Simulation summary

formula  space group  functional  result
C7H8Cl3N  P21/c  r²SCAN+rVV10  Vzz(N) 2.24 ×10²¹ V/m²; EFG asymmetry parameter η at the N site 0.13; magnitude of CQ(N) 1.11 MHz; highest nuclear quadrupole resonance frequency of nitrogen 0.865 MHz
AgLaZn3  Cmcm  DFT (r2SCAN)  Vzz(La) 2.50 ×10²¹ V/m²; EFG asymmetry parameter η at the La site 0.65; magnitude of CQ(La) 12.5 MHz; highest nuclear quadrupole resonance frequency of lanthanum 2.55 MHz; Vzz(Ag) 5.60 ×10²¹ V/m²; EFG asymmetry parameter η at the Ag site 0.40
Cu2CdCl4  P-42m  DFT (r2SCAN)  Vzz(Cl) -8.69 ×10²¹ V/m²; EFG asymmetry parameter η at the Cl site 0.50; magnitude of CQ(Cl) 17.2 MHz; highest nuclear quadrupole resonance frequency of chlorine 8.93 MHz
Ga2MnPd3  P4/mmm  DFT (r2SCAN)  Vzz(Mn) -0.78 ×10²¹ V/m²; EFG asymmetry parameter η at the Mn site 0.00; magnitude of CQ(Mn) 6.25 MHz; highest nuclear quadrupole resonance frequency of manganese 1.88 MHz; Vzz(Ga) -1.16 ×10²¹ V/m²; EFG asymmetry parameter η at the Ga site 0.00
Au3Ca4Si  Pmm2  DFT (r2SCAN)  Vzz(Si) 1.27 ×10²¹ V/m²; EFG asymmetry parameter η at the Si site 0.32
Rb2Pm2NpS6  C2/m  r²SCAN+rVV10  Vzz(Rb) -4.83 ×10²¹ V/m²; EFG asymmetry parameter η at the Rb site 0.12; magnitude of CQ(Rb) 15.6 MHz; highest nuclear quadrupole resonance frequency of rubidium 7.81 MHz
BrCl2OTa  C2/m  r²SCAN+rVV10  Vzz(Ta) -65.9 ×10²¹ V/m²; EFG asymmetry parameter η at the Ta site 0.16; magnitude of CQ(Ta) 5055 MHz; highest nuclear quadrupole resonance frequency of tantalum 1080 MHz; Vzz(O) -0.65 ×10²¹ V/m²; EFG asymmetry parameter η at the O site 0.42
CsRbK2OCl2  I4mm  r²SCAN+rVV10  Vzz(O) 0.31 ×10²¹ V/m²; EFG asymmetry parameter η at the O site 0.00; magnitude of CQ(O) 0.190 MHz; highest nuclear quadrupole resonance frequency of oxygen 0.057 MHz